Simulation summary

Crystal  Symmetry  Case  Method  Remark  Result
4H-SiC  -  interstitial Rh atom (Rhᵢ), 4H polytype, charge 0, spin 1/2, about C1 symmetry, nucleus: C with 4 Si at 1.86 to 1.89 Å, 2.74 Å from the atom with the most spin  DD-PBE0 on HSE06 geometries  -  isotropic ¹³C hyperfine coupling constant 16.1 MHz; anisotropic ¹³C HFC A_aniso (A∥ = A_iso + 2A_aniso) 2.65 MHz; atomic spin population (Voronoi partitioning) 0.024 electrons
cubic diamond (C)  -  substitutional Sb impurity (Sb_C), charge 0, spin 1/2, about C3v symmetry, nucleus: C with 4 C at 1.54 Å, 4.65 Å from the atom with the most spin, mean of 3 alike  HSE06 hybrid DFT  the cell is far too small for this state  isotropic ¹³C hyperfine coupling constant 35.7 MHz; anisotropic ¹³C HFC A_aniso (A∥ = A_iso + 2A_aniso) 0.20 MHz; atomic spin population (Voronoi partitioning) 0.006 electrons; s-projected spin magnetization within the atom's PAW sphere 0.004 electrons
o-HfO₂  Pca2₁, no. 29  C–vacancy complex (C_O–Vac_O), charge +3, spin 1/2, on the O site with 3 Hf at a mean 2.10 Å and the O site with 4 Hf at a mean 2.18 Å, about C1 symmetry, nucleus: C with 1 O at 1.40 Å and 3 Hf at 2.20 to 2.50 Å, part of the defect and with the most spin  r2SCAN on HSE06 geometries  the electron may be partly the host's own; in a test radical the isotropic part was over 25% off the all-electron value  isotropic ¹³C hyperfine coupling constant 122 MHz; anisotropic ¹³C HFC A_aniso (A∥ = A_iso + 2A_aniso) 64.2 MHz
m-ZrO₂  -  C–Ge complex (C_O–Ge_Zr), charge +1, spin 1/2, on the O site with 4 Zr at a mean 2.21 Å, about C1 symmetry, nucleus: C with 1 O at 1.41 Å, 1 Ge at 1.90 Å and 2 Zr at 2.33 to 2.72 Å, part of the defect and with the most spin  DD-PBE0 on HSE06 geometries  this charge is never the stable one  isotropic ¹³C hyperfine coupling constant 97.0 MHz; anisotropic ¹³C HFC A_aniso (A∥ = A_iso + 2A_aniso) 67.5 MHz; atomic spin population (Voronoi partitioning) 0.716 electrons
sapphire (Al₂O₃)  -  C–Si complex (C_O–Si_Al), charge +2, spin 1/2, about C1 symmetry, nucleus: C with 1 O at 1.53 Å, 1 Si at 1.87 Å and 2 Al at 2.07 to 2.09 Å, part of the defect and with the most spin  r2SCAN on HSE06 geometries  in a test radical the isotropic part was over 25% off the all-electron value  isotropic ¹³C hyperfine coupling constant 134 MHz; anisotropic ¹³C HFC A_aniso (A∥ = A_iso + 2A_aniso) 73.5 MHz
c-BN  -  C–H complex (C_N–Hᵢ), charge -1, spin 1/2, about Cs symmetry, nucleus: C with 4 B at 1.52 to 1.56 Å, part of the defect, 1.52 Å from the atom with the most spin  DD-PBE0 on HSE06 geometries  this charge is never the stable one  isotropic ¹³C hyperfine coupling constant -13.1 MHz; anisotropic ¹³C HFC A_aniso (A∥ = A_iso + 2A_aniso) 3.06 MHz; atomic spin population (Voronoi partitioning) 0.013 electrons
β-Ga₂O₃  -  C–Zn complex (C_O–Zn_Ga), charge 0, spin 1/2, on the Ga site with 4 O at a mean 1.84 Å and the O site with 3 Ga at a mean 1.87 Å, about C1 symmetry, nucleus: C with 1 O at 1.46 Å, 2 Ga at 1.99 to 2.00 Å and 1 Zn at 2.15 Å, part of the defect and with the most spin  r2SCAN on HSE06 geometries  in a test radical the isotropic part was over 25% off the all-electron value  isotropic ¹³C hyperfine coupling constant 145 MHz; anisotropic ¹³C HFC A_aniso (A∥ = A_iso + 2A_aniso) 66.7 MHz